DFT results

γ′-TaCo$_3$(111) surface, slab thickness = 4.1 Å by PBEsol -> mean distance to the nearest neighbour 2.420 Å, distance between the film's outermost nuclei 1.954 Å, shortest distance between two atoms 2.420 Å